With DFT (r2SCAN), we obtain for a Zn atom (with a share of the trapped electrons; neighbours O at 1.98, 2.06 and 2.15 Å; nearest metal Zn at 2.44 Å; 1.75 Å from the defect) at an O vacancy holding one H (charge -1; as H on metal; the missing O was bonded to 4 Zn; nearest metals Zn at 1.3 Å, Zn at 1.7 Å, Zn at 1.7 Å, Zn at 2.8 Å and In at 3.3 Å) in amorphous InZnO_x (In/Zn = 1/3) (remark: a learned potential made the glass; it may ionize in a larger cell; metals trap two of the electrons, and in HSE06 such forms are almost never as stable as charge +1; includes a lasting rearrangement of the glass) an increase in s-electron count within the atomic sphere relative to the same atom without the defect of 0.09.

Calculations on dissociative electron ionisation of isolated SiH2(AsH3) (products: SiH2, AsH3⁺, 2 e⁻) with PBE0-D3(BJ)//ωB97X-D3(BJ) (remark: not checked against measurements) yield a reaction threshold energy from thermochemistry at 0 K of 10.67 eV.